Crystal & Space group & Theory & Remark & Mixing energy relative to Sr$_{2}$SI$_{2}$ and Ba$_{2}$SI$_{2}$ in the R$\bar{3}$m structure [meV/atom] \\
\hline
Ba$_{5}$SrS$_{3}$I$_{6}$ & Cm & TM & doubtful: it includes the strain energy of another functional's geometry & 3.310 \\